DFT results

With ωB97M-V//r²SCAN+rVV10, we obtain for O3 adsorbed on dehydrated a-SiO2 with strained, exposed Si sites and a free OH density of 1.4 nm⁻² (coverage 0.69 per nm², intact) (remark: the same calculation in r2SCAN+rVV10 missed its lab check; one small patch, and a learned potential made the glass; the surface is metastable, as it has a lower form) an adsorption energy, defined as E(adsorbate/surface) − E(surface) − E(free adsorbate) of 0.12 eV.